Simulation summary

TiSn2S6 (space group C2/m) was studied in vdW-DF2, where its formation energy equals -0.72 eV/atom. Within r2SCAN, SrRhGa (space group P4/nmm) is found to have a formation energy of -0.70 eV/atom. Sr2Mn2OSe2F2 (space group I4/mmm) was studied in r2SCAN+rVV10, where its formation energy equals -2.63 eV/atom. Within LAK, BaMgAl3 (space group I-4m2) is found to have a formation energy of -0.21 eV/atom. TaPd (space group P4/mmm) was studied in optB88-vdW, where its formation energy equals -0.29 eV/atom. Within PBEsol, LiScSe2 (space group R-3m) is found to have a formation energy of -1.62 eV/atom. Sn3Pb2SeTe4 (space group C2/m) was studied in PBEsol, where its formation energy equals -0.35 eV/atom. CsCl-type SrTe (space group Pm-3m) was studied in RPA@r2SCAN, where its formation energy equals -1.77 eV/atom.